- Si3N4 on polar GaN surfaces, Ga atom (bonded to 4 N at 1.85 to 1.99 Å; 2.5 Å from the defect's centre; 1.6 Å into the GaN from the interface at the N face (000-1) of GaN) at a Si dangling bond (backed by three N) (charge +1; 0.6 Å into the amorphous Si3N4 from the interface at the N face (000-1) of GaN) in a stack: HSE06 (remark: one small model of the interface) gallium partial atomic charge (IAO scheme, ground state) 0.84 e